{"formula": "tantalum mononitride", "sg": "No. 189", "case": "indium impurity atoms dissolved, rich limits set by the pure elements or spontaneous vacancies, ignoring other compounds", "xc": "RPBE on r2SCAN geometries", "remark": "the same calculation in r2SCAN missed its lab check; may not be converged with the cell's size; this route is in doubt", "activation energy for Ta-vacancy-mediated diffusion at equilibrium under Ta-rich conditions, referenced to the most stable site [eV]": 6.60, "activation energy for Ta-vacancy-mediated diffusion at equilibrium under N-rich conditions, referenced to the most stable site [eV]": 4.63}